Calculated properties

Task: estimate the ωB97X-D3(BJ) result for the gas-phase protolysis Ti(CH3)2Cp2 + N2H4 → Ti(NH2NH)(CH3)2Cp + CpH.
Answer: Ti-N distance (new bond in the first product) 1.88 Å, Ti-N Mayer bond order (new bond in the first product) 1.32, Hirshfeld charge on the Ti in the first product 0.39 e, H-C distance (new bond in the second product) 1.11 Å and H-C Mayer bond order (new bond in the second product) 0.92

Q: What does DFT-r2SCAN give for the Ti_Al + N_i defect complex in cubic RuAl (ruthenium aluminide) (Pm-3m, no. 221) (CsCl structure, 108-atom host supercell)?
A: The Ti-N distance (in the most stable configuration found) is 1.88 Å.

Task: estimate the ωB97X-D3(BJ) result for the product complex of the gas-phase protolysis Ti(N(CH3)2)2Cl2 + HI → Ti(N(CH3)2)Cl2I + HN(CH3)2 (calculated as a singlet).
Answer: Ti-N distance (bond that the reaction breaks) 2.35 Å, Ti-N Mayer bond order (bond that the reaction breaks) 0.35, H-I distance (bond that the reaction breaks) 3.04 Å, H-I Mayer bond order (bond that the reaction breaks) 0.00, Ti-I distance (bond that the reaction forms) 2.62 Å and Ti-I Mayer bond order (bond that the reaction forms) 1.01